Computed values

OFR2 gives Ni2Pd5Sb (space group No. 139) a calculated band gap of 0.0 eV.

GAM predicts that Cu4Sc3 (space group No. 139) (-1.6% biaxial strain parallel to (001)) has a calculated band gap of 0.0 eV.

DD-r²SCANH gives AgAlSc4Se8 (space group No. 111) (-1.2% [100] uniaxial strain) (remark: doubtful: the step to a band edge, which was taken from another method's bands, may not hold here) a calculated band gap of 2.9 eV.

HSE06 gives Ag2InNi3 (space group No. 5) (10 GPa) a calculated band gap of 0.0 eV.